DFT results

Calculations on interstitial H paired with Mo substituting for Cu in Cu (Fm-3m, No. 225) (supercell size: 108 sites) with RPBE on rescaled r²SCAN geometries (remark: not checked against measurements) yield a maximum binding energy among the configurations examined (attraction positive) of 0.266 eV.
With r²SCAN+rVV10, we obtain for one Sc atom on unsupported monolayer h-BN with one missing N atom (remark: this method missed its lab check; a lower state that displaces an atom of the sheet isn't counted) an Eb at the lowest-energy site, relative to the free atom (positive = bound) of 2.38 eV, an adsorption energy at the most stable site relative to bulk Sc, negative if more stable than the bulk of 1.82 eV and a lowest-energy-site energy with respect to an adatom on the pristine monolayer of -1.73 eV.
With rev-vdW-DF2 on r²SCAN+rVV10 geometries, we obtain for one Si atom on ML h-BN (freestanding, no defects) (remark: barely checked against measurements) an Eb (most stable site, vs. free atom, positive when bound) of 0.77 eV.
With r²SCAN+rVV10, we obtain for single Fe atom on freestanding pristine monolayer 1H-WS2 (remark: this method missed its lab check) an Eb at the lowest-energy site, relative to the free atom (positive = bound) of 1.65 eV, a transition-state energy for penetration relative to the free atom of 0.96 eV, an adsorption energy at the most stable site relative to bulk Fe, negative if more stable than the bulk of 3.23 eV and an E_f of the penetration transition state (μ_Fe = bulk Fe) of 5.84 eV.
With r2SCAN, we obtain for interstitial O paired with Si substituting for Al in Al (Fm-3m, No. 225) (cell with 108 lattice sites, defect–defect distance 3.29 Å, 2 bridging host atoms, O 4-fold coordinated to Al) (remark: not checked against measurements; may not be converged with the k-mesh) a pair binding energy (positive when binding is favorable) of 0.041 eV.
Calculations on one Al atom on suspended monolayer 1H-MoS2 where the two S atoms of one column are both exchanged for O with rev-vdW-DF2 on r²SCAN+rVV10 geometries (remark: the same calculation in r2SCAN+rVV10 missed its lab check) yield an Eb at the lowest-energy site, relative to the free atom (positive = bound) of 2.19 eV, a transition-state energy for penetration relative to the free atom of 1.73 eV, a lowest-energy-site energy with respect to an adatom on the pristine monolayer of -0.70 eV and an energy of the penetration transition state referenced to the adatom on the pristine sheet of 3.23 eV.
Calculations on one Li atom on free-standing monolayer 1T-SnS2 with one S vacancy in the upper face with rev-vdW-DF2 on r²SCAN+rVV10 geometries (remark: the same calculation in r2SCAN+rVV10 missed its lab check) yield an Eb at the lowest-energy site, relative to the free atom (positive = bound) of 3.21 eV, a transition-state energy for penetration relative to the free atom of -1.34 eV, a lowest-energy-site energy with respect to an adatom on the pristine monolayer of -0.39 eV and an energy of the penetration transition state referenced to the adatom on the pristine sheet of 1.48 eV.
Calculations on one Nb atom on free-standing monolayer 1H-WSe2 with two Se vacancies, one in each face and as close as they can be with rev-vdW-DF2 on r²SCAN+rVV10 geometries (remark: the same calculation in r2SCAN+rVV10 missed its lab check) yield an Eb at the lowest-energy site, relative to the free atom (positive = bound) of 5.44 eV, a transition-state energy for penetration relative to the free atom of -3.26 eV, a lowest-energy-site energy with respect to an adatom on the pristine monolayer of -3.46 eV and an energy of the penetration transition state referenced to the adatom on the pristine sheet of -1.28 eV.
With RPBE on r²SCAN+rVV10 geometries, we obtain for Mo adatom on freestanding h-BN monolayer with a B vacancy, biaxially stretched by 4% (remark: the same calculation in r2SCAN+rVV10 missed its lab check) an Eb at the lowest-energy site, relative to the free atom (positive = bound) of 8.89 eV, a transition-state energy for penetration relative to the free atom of -7.67 eV, a lowest-energy-site energy with respect to an adatom on the pristine monolayer of -9.01 eV and an energy of the penetration transition state referenced to the adatom on the pristine sheet of -7.79 eV.
With RPBE on r²SCAN+rVV10 geometries, we obtain for single Co adatom on freestanding single-layer h-BN with an N-centred tetravacancy (central N and its three neighbours removed) (remark: the same calculation in r2SCAN+rVV10 missed its lab check) an Eb at the lowest-energy site, relative to the free atom (positive = bound) of 5.56 eV and a lowest-energy-site energy with respect to an adatom on the pristine monolayer of -5.55 eV.
With r²SCAN+rVV10, we obtain for a single Ir atom on free-standing graphene with a V_C monovacancy, 2% biaxial tensile strain (remark: this method missed its lab check) an Eb at the lowest-energy site, relative to the free atom (positive = bound) of 9.84 eV, an adsorption energy at the most stable site relative to bulk Ir, negative if more stable than the bulk of -2.26 eV and a lowest-energy-site energy with respect to an adatom on the pristine monolayer of -8.48 eV.
Calculations on one Sn atom on a free-standing octahedral (1T) ZrS2 monolayer missing one S atom from the upper face and a nearest S atom from the lower face with rev-vdW-DF2 on r²SCAN+rVV10 geometries (remark: the same calculation in r2SCAN+rVV10 missed its lab check; the empty opening is metastable) yield an Eb at the lowest-energy site, relative to the free atom (positive = bound) of 2.87 eV and a lowest-energy-site energy with respect to an adatom on the pristine monolayer of -0.19 eV.